ordered Mg₀.₇₅Hg₀.₂₅S (P4̄3m), +2% (110) biaxial strain by r2SCAN -> crystal density 3.481 g/cm³, avg. NN distance r_NN 2.477 Å, shortest center-to-vertex distance in the S coordination polyhedron 2.462 Å, distance from sulfur to the furthest atom in its first coordination sphere 2.584 Å, lattice strain Δd/d_0 of the (110) planes -1.764 %
TaV2S5Se (P3m1) by rVV10 -> crystal density 5.059 g/cm³, avg. NN distance r_NN 2.439 Å, lattice constant a 3.297 Å, cell length c 18.20 Å, mean V-site bond distance (CN = 6) 2.430 Å
AsBaFeO₆ (P312) by r2SCAN (remark: not the ground state) -> crystal density 4.987 g/cm³, avg. NN distance r_NN 1.927 Å, lattice constant a 4.908 Å, cell length c 5.811 Å, mean Fe-site bond distance (CN = 6) 1.849 Å
MoRh₂ (Immm) by r2SCAN -> crystal density 11.72 g/cm³, avg. NN distance r_NN 2.713 Å, lattice constant a 2.713 Å, b-axis length 3.828 Å, cell length c 8.231 Å, mean Mo-site bond distance (CN = 12) 2.720 Å
Al₂MoNb (P4/mmm) by r2SCAN -> crystal density 6.335 g/cm³, avg. NN distance r_NN 2.757 Å, lattice constant a 3.900 Å, cell length c 4.185 Å, mean Mo-site bond distance (CN = 12) 2.826 Å
AgInMnZn (P4mm) by r2SCAN -> crystal density 8.424 g/cm³, avg. NN distance r_NN 2.726 Å, lattice constant a 3.089 Å, cell length c 7.087 Å, mean Mn-site bond distance (CN = 13) 2.893 Å
MnS₄V₂ (P1̄) by PBEsol (remark: not the ground state; doubtful) -> crystal density 4.702 g/cm³, avg. NN distance r_NN 2.314 Å, lattice constant a 3.179 Å, b-axis length 5.768 Å, cell length c 6.281 Å
CaCdCu₄O₆ (Pmm2) by PBEsol -> crystal density 5.847 g/cm³, lattice constant a 4.014 Å, b-axis length 9.941 Å, cell length c 3.578 Å, mean Ca-site bond distance (CN = 6) 2.380 Å